Calculated properties

* wurtzite-structure GaN with 8.33% of its cation sites occupied by Gd, Ga44Gd4N48 SQS (one configuration), (0001) film strained biaxially by -2%, homogeneous +P to -P or reverse switching through the layered hexagonal structure: LDA spontaneous polarisation along c, taken as half the switched charge 138.6 μC cm⁻²
* wurtzite-structure Al0.75Sc0.25N with 16.7% of its cation sites occupied by Y, Al28Sc12Y8N48 SQS (one configuration), (0001) film strained biaxially by 0%, homogeneous +P to -P or reverse switching through the layered hexagonal structure: PBEsol spontaneous polarisation along c, taken as half the switched charge 97.6 μC cm⁻²
* wurtzite ZnO, (0001) film at +3% biaxial strain, uniform polarization reversal through the layered hexagonal structure: PBEsol spontaneous polarisation along c, taken as half the switched charge 73.2 μC cm⁻²
* wurtzite-structure Al0.67Sc0.33N with 8.33% of its cation sites occupied by Y, Al28Sc16Y4N48 SQS (one configuration), (0001) film strained biaxially by +2%, homogeneous +P to -P or reverse switching through the layered hexagonal structure: PBEsol spontaneous polarisation along c, taken as half the switched charge 81.3 μC cm⁻²
* Zn,O-codoped wurtzite GaN with 2.08% of the cation sites occupied by Zn and 2.08% of the anion sites by O, stress-free, one Ga47ZnN47O SQS, homogeneous ferroelectric reversal along the path through the layered-hexagonal nonpolar reference: LDA spontaneous polarisation along c, taken as half the switched charge 135.5 μC cm⁻²
* wurtzite ZnO with Mg on 8.33% of the cation sites, stress-free, one quasi-random Zn44Mg4O48 cell, uniform polarization reversal through the layered hexagonal structure: r2SCAN spontaneous polarisation along c, taken as half the switched charge 84.3 μC cm⁻²
* wurtzite-structure AlN with 27.1% of its cation sites occupied by Sc, stress-free, one Al35Sc13N48 SQS, homogeneous ferroelectric reversal along the path through the layered-hexagonal nonpolar reference: PBEsol spontaneous polarisation along c, taken as half the switched charge 114.7 μC cm⁻²
* wurtzite-structure Al0.75Sc0.25N with 16.7% of its cation sites occupied by Ga, Al28Sc12Ga8N48 SQS (one configuration), (0001) film strained biaxially by +3%, homogeneous +P to -P or reverse switching through the layered hexagonal structure: PBEsol spontaneous polarisation along c, taken as half the switched charge 98.9 μC cm⁻²
* wurtzite AlN alloyed with B and Y at 12.5% and 12.5% of the cation sites, respectively, stress-free, one Al36B6Y6N48 SQS, homogeneous ferroelectric reversal along the path through the layered-hexagonal nonpolar reference: PBEsol spontaneous polarisation along c, taken as half the switched charge 129.1 μC cm⁻²
* wurtzite ZnO with Mg on 33.3% of the cation sites, (0001) film at +3% biaxial strain, one quasi-random Zn32Mg16O48 cell, uniform polarization reversal through the layered hexagonal structure: r2SCAN spontaneous polarisation along c, taken as half the switched charge 67.9 μC cm⁻²
* wurtzite Ga0.75Sc0.25N with Al on 8.33% of the cation sites, stress-free, one quasi-random Ga32Sc12Al4N48 cell, uniform polarization reversal through the layered hexagonal structure: r2SCAN spontaneous polarisation along c, taken as half the switched charge 120.8 μC cm⁻²
* wurtzite-structure GaN with 25% of its cation sites occupied by Sc, Ga36Sc12N48 SQS (one configuration), (0001) film strained biaxially by -3%, homogeneous +P to -P or reverse switching through the layered hexagonal structure: LDA spontaneous polarisation along c, taken as half the switched charge 138.4 μC cm⁻²